Q: What does N12 give for the Y2Ni3Cu(10-10) surface [P6_3/mmc, no. 194] (d_slab = 4.4 Å) (remark: doubtful: it includes the strain energy of another functional's geometry)?
A: The surface energy σ is 1.40 J m⁻².

Task: estimate the DFT-HSE06 result for the (110) surface of Au3Ag2 [P4/m] (13.5 Å film) (remark: doubtful: it includes the strain energy of another functional's geometry).
Answer: surface energy σ 1.03 J m⁻²

Q: What does AM05 give for the Ca3Cu4Si2(010) surface [C2/m, no. 12] (d_slab = 4.0 Å) (remark: doubtful: it includes the strain energy of another functional's geometry)?
A: The surface energy σ is 1.21 J m⁻².

Task: estimate the PET-MAD-S 1.6 (machine-learned potential) result for the Ra2SrPtO6(110) surface [Fm-3m, no. 225] (d_slab = 6.1 Å).
Answer: surface energy σ 1.13 J m⁻²